Compound & Space group & Method & Remark & Result \\
\hline
HfZrPt$_{2}$S$_{8}$ & C2/m & BEEF-vdW & doubtful: it relaxed to a cell whose proportions differ from the given one's by over 8% & hole effective mass (harmonic mean over directions) 1.486 mₑ; formation energy referenced to the P-3m1 phases of HfPtS$_{4}$ and ZrPtS$_{4}$ 0.244 meV/atom \\
MnHfBr6 & R-3 & r²SCAN & doubtful & hole effective mass (harmonic mean over directions) 1.198 mₑ \\
Cs2KOBr & P4/mmm & r²SCAN & - & hole effective mass (harmonic mean over directions) 0.958 mₑ \\
ZrSe$_{2}$ (zirconium diselenide) & I-42d & GGA-PBEsol & doubtful & hole effective mass (harmonic mean over directions) 3.688 mₑ \\
Cs$_{2}$K$_{2}$Cd$_{2}$Te$_{3}$Se & C2 & optB88-vdW & doubtful & hole effective mass (harmonic mean over directions) 0.281 mₑ \\
Al2SSeTe & Cm & mTASK & - & hole effective mass (harmonic mean over directions) 0.783 mₑ \\
BaPbSe$_{2}$ & P4/mmm & TASK & - & hole effective mass (harmonic mean over directions) 0.247 mₑ \\
KLi$_{2}$P & R-3m & DFT-LDA & - & hole effective mass (harmonic mean over directions) 0.398 mₑ \\